Calculated properties

Formula & Symmetry & Functional & ΔE$_f$ [eV atom⁻¹] & measured \\
\hline
Ti2CuSb3 & P-4m2 & DFT (PBEsol) & -0.35 & - \\
GaGdNi$_2$ & Pna2$_1$ & r2SCAN meta-GGA & -0.51 & - \\
CuSTi$_3$ & Cmcm & r2SCAN meta-GGA & -0.63 & - \\
GePt$_2$ & I4/mmm & r2SCAN meta-GGA & -0.43 & - \\
NSc$_2$Zr & Immm & r2SCAN meta-GGA & -1.00 & - \\
alpha-Zn3P2 & P42/nmc & r2SCAN+rVV10 & -0.26 & formation enthalpy -38 kcal/mol (298 K) \\
K2Pd3P2 & Cmcm & r2SCAN meta-GGA & -0.46 & - \\
Ba2YGaTe5 & Cmc21 & r2SCAN meta-GGA & -1.55 & - \\
Ag$_2$CdS$_4$Si & Pmn2$_1$ & HSE06 hybrid DFT & -0.58 & - \\
CaHg$_3$Te$_4$ & P-43m & r2SCAN+rVV10 & -0.48 & - \\
C$_2$ScTa & R-3m & r2SCAN meta-GGA & -0.83 & - \\
Pd3Se4 & R-3m & r2SCAN+rVV10 & -0.29 & - \\
NpSi$_2$ & I4$_1$/amd & r2SCAN meta-GGA & -0.55 & - \\
Al$_2$CN$_2$Ti$_5$ & R3m & r2SCAN meta-GGA & -1.24 & - \\
diamond-cubic Ge & Fd-3m & r2SCANh & 0.00 & - \\
Cr2AlC MAX phase & P63/mmc & DFT-LDA & -0.24 & - \\
Pt$_4$Th$_3$Zn$_4$ & Immm & r2SCAN+rVV10 & -0.95 & - \\
jeppeite (K2Ti6O13) & C2/m & HSEsol & -3.15 & - \\
Be$_{16}$Hg$_{16}$SeTe$_{31}$ & C2 & HSEsol & -0.37 & - \\
Bi$_3$O$_{36}$Ta$_{12}$Y & Cm & r2SCANh & -2.92 & - \\
Ga$_3$NiPm & I4mm & r2SCAN meta-GGA & -0.66 & - \\
K2In7Bi & P-4m2 & r2SCAN+rVV10 & -0.22 & - \\
Al$_2$BiSe$_4$ & P4/nnc & HSEsol & -0.85 & - \\
U2V2O11 & P21/c & HSE06 hybrid DFT & -2.91 & - \\